Task: estimate the r2SCAN+rVV10//rev-vdW-DF2 result for the reaction Al(C2H5)3* + RuCl2(CO)3* → Al(C2H5)3Cl* + RuCl(CO)3* on Al-terminated RuAl(100) (remark: this method puts whole depositions too far uphill; a pose with a barely broken bond is lower).
Answer: Δ$_r$E for separately adsorbed species -0.30 eV

Task: estimate the BEEF-vdW on rescaled rev-vdW-DF2 geometries result for O in place of one Nb atom 0.7 Å below the Si-terminated NbSi2(10-12) surface (O relaxes off the site) (remark: the same calculation in rev-vdW-DF2 missed its lab check on pure metals; a host atom moved far off its site; metastable, as the impurity lies lower away from the site).
Answer: ΔE for host + H$_2$O(g) → host with O replacing one Nb + H$_2$(g) + Nb(s) 1.91 eV and solute segregation energy (zero at the corresponding site 4.1 Å deep, negative where this site is more stable) -2.48 eV

Task: estimate the PBE0-D3(BJ)//ωB97X-D3(BJ) result for the gas-phase ion-pair formation e⁻ + BH2(NMe3) → BH2⁻ + NMe3⁺ + e⁻ (remark: not checked against measurements; a ground state's spin is unsure).
Answer: 0 K thermochemical threshold energy 8.90 eV

Q: What does PBE0-D3(BJ)/SMD//B3LYP-D4 give for the aqueous cleavage of the Si-O bond of Si(OH)2F-OSi(OH)3 (a cluster model of SiO2) by NH2O⁻ (3 further explicit waters, etchant at 1 mol/L, associative path) (remark: this method missed its lab check)?
A: The free energy of the pre-reaction complex with respect to the isolated reactants at 25 °C is -53.8 kJ/mol, the first transition-state free energy with respect to infinitely separated reactants (silicon–oxygen bond formation and hydrogen transfer, 25 °C) is -20.2 kJ/mol, the Gibbs energy of the addition intermediate at 25 °C measured from the isolated reactants is -39.2 kJ/mol, the ΔG of TS2 vs. separated reactants (Si–O cleavage, 25 °C) is 17.7 kJ/mol and the Gibbs energy ΔG of the post-reactive complex relative to the reactants at infinite separation (25 °C) is -28.6 kJ/mol.

Q: What does PBE0-D3(BJ) give for the gas-phase reaction SiCl3(NC4H8) → SiCl3 + NC4H8 (NC4H8: pyrrolidino) (remark: not checked against measurements)?
A: The ΔH$_{diss}$(298 K) of the bond is 380.2 kJ/mol and the reaction entropy at 298 K and 1 bar is 180 J/(mol K).

Q: What does harmonic transition-state theory on r2SCAN+rVV10//rev-vdW-DF2 give for the reaction C6H6* → cyclo[CCHCHCHCHCH]* + H* on N/Ti-terminated TiN(100) (remark: the same calculation in rev-vdW-DF2 missed its lab check on barriers)?
A: The log₁₀ of the forward rate constant k$_f$ (s⁻¹) at 200 °C is -2.9, the log₁₀ of the forward rate constant k$_f$ (s⁻¹) at 300 °C is -0.2, the log₁₀ of the forward rate constant k$_f$ (s⁻¹) at 400 °C is 1.7, the log₁₀(k_−1/s⁻¹), reverse step, per site with θ = 1 for each reacting adsorbate, T = 300 °C is 6.7 and the log₁₀ of the surface reaction probability per collision from the gas phase at 300 °C is -9.1.

Q: What does LDA give for Lu-substituted wurtzite Ga$_{0.75}$Sc$_{0.25}$N (16.7% cation-site substitution) (stress-free, one quasi-random Ga28Sc12Lu8N48 cell) (remark: not checked against measurements)?
A: The squared thickness-mode coupling factor k_t² is 19.7 %.

Task: estimate the LAK on r2SCAN geometries result for an O atom (bonded to 2 In, 1 Ga and 1 Zn at 1.85 to 2.47 Å) in melt-quenched amorphous InGaZnO$_4$ (quench rate 270 K/ps) (defect-free, quenched sample 3) (remark: such values missed their lab check; a learned potential made the glass; the sign means little, as η is near 1).
Answer: C_Q(¹⁷O) -3.32 MHz

Q: What does PBEsol (partly with r2SCAN force constants) + T-matrix and Boltzmann transport give for In-site As in InN (charge +2, no free-carrier scattering, 1e20 defects/cm³, averaged over directions) (remark: the same calculation in r2SCAN missed its lab check on dopants that give free carriers; the defect's scattering is probably a little low; the host's gap nearly or wholly closes in this functional)?
A: The reduction in lattice thermal conductivity at 300 K is 45 % and the Δ(1/κ) at 300 K is 7.4 m K/kW.

Task: estimate the r²SCAN result for a Ga atom (bonded to 4 O; 3.95 Å from the defect) at an O vacancy holding one H (charge -1; as H on metal; the missing O was bonded to 1 In, 1 Ga and 1 Zn; nearest metals Zn at 1.8 Å, In at 2.3 Å, Ga at 2.8 Å, Zn at 3.2 Å and Ga at 3.5 Å) in amorphous indium gallium zinc oxide with an atomic ratio of In:Ga:Zn = 1:3:2 (remark: such values missed their lab check; a learned potential made the glass; metals trap two of the electrons, and in HSE06 such forms are almost never as stable as charge +1; includes a lasting rearrangement of the glass).
Answer: NQCC C_Q for Ga-71 16.3 MHz and quadrupolar asymmetry 0.44

Task: estimate the harmonic transition-state theory on RPBE//rev-vdW-DF2 result for SiCl$_2$CH$_3$* dissociation to CH$_3$* + SiCl$_2$* on Si-terminated MoSi$_2$(112) (tetragonal phase) (remark: only an estimate, as no saddle converged).
Answer: log₁₀ of the forward rate constant k$_f$ (s⁻¹) at 200 °C -1.6, log₁₀ of the forward rate constant k$_f$ (s⁻¹) at 300 °C 0.8, log₁₀ of the forward rate constant k$_f$ (s⁻¹) at 400 °C 2.5 and log₁₀(k_−1/s⁻¹), reverse step, per site with θ = 1 for each reacting adsorbate, T = 300 °C 1.3

Q: What does r2SCAN + dilute-defect thermodynamics give for a Ta-on-Al antisite defect in Al$_3$Ta in #139 (site of multiplicity 4 and symmetry -4m2, D022 structure) (remark: not checked against measurements)?
A: The apparent defect formation energy at 300 °C, stoichiometric composition is 1.85 eV, the Arrhenius formation energy at 300 °C in Al-rich material (0.2 at.% excess Al) is 3.73 eV and the Arrhenius formation energy at 300 °C in Ta-rich material (0.2 at.% excess Ta) is 0.44 eV.

Q: What does B2GP-PLYP-D3(BJ)//ωB97X-D3(BJ) give for electron-impact ion-pair formation from gas-phase GeH$_3$(NiPr$_2$) giving GeH$_2$(NiPr$_2$)⁺ and H⁻ (remark: not checked against measurements)?
A: The 0 K thermochemical threshold energy is 8.81 eV.

Task: estimate the r²SCAN result for Mg substituting for Cd at an intrinsic stacking fault (ISF) on (111) in CdTe in #216 (charge 0) (remark: not checked against measurements).
Answer: segregation energy at the site closest to the fault plane (negative = bound) -0.004 eV and Δγ per 1% of sites (dilute random solution estimate) -0.1 mJ/m²

Task: estimate the optB88-vdW//rev-vdW-DF2 result for the reaction Zr(Cp)* + H* → Zr* + CpH* on Si-terminated ZrSi2(021) (axes c < a < b) (remark: this method puts whole depositions too far uphill).
Answer: Δ$_r$E for separately adsorbed species 1.96 eV

Task: estimate the LAK on r2SCAN geometries result for Si$_3$Ge (P-4m2) doped with gallium to 7.5×10²⁰ cm⁻³ (2.08% of the silicon sites) (ordered alloy, periodic array of neutral dopants, site beside 2 Si and 2 Ge, at the undoped r2SCAN lattice, site symmetry mm2, no spin-orbit coupling) (remark: not checked against measurements; another form is close in energy, and other methods may prefer it).
Answer: distance of the Fermi level below the top of the valence band when as many holes are added to the undoped host's rigid bands 0.279 eV and rigid-band density of states at the Fermi level of the undoped host at the same hole concentration 4.5e+21 per eV per cm³